Computed values

compound, symmetry, system, functional, remark, result
IrSi, Pnma, "Ar hopping between interstitial positions, pathway passes through substitutional Ar on the Si site, with the Si atom kicked out", r2SCAN, "not checked against measurements; the small cell strains the interstitial, raising its energy; the small cell strains the saddle, raising its energy; a lower path may have been missed", E_m along [010] (no ZPE) 2.39 eV; E_m along [010] (with ZPE) 2.38 eV
MoN, Pnma, He hopping between interstitial positions, RPBE on rescaled r²SCAN geometries, not checked against measurements, E_m along [010] (no ZPE) 0.91 eV; activation energy for migration parallel to [010] including r2SCAN zero-point energy 0.88 eV